TASK run on K2IrCl2Br4 (C2/m), (001) surface, 5.8 Å film finished: net moment = 0.11 μB per atom
MACE-MPA-0 (machine-learned potential) run on MnSn4Te4Se (I4) finished: shear modulus (Hill average) = 17.75 GPa, Young's modulus (Hill average) = 46.05 GPa, elastic constant C11 = 87.94 GPa, elastic constant C12 = 25.96 GPa, elastic constant C13 = 13.13 GPa, elastic constant C33 = 66.35 GPa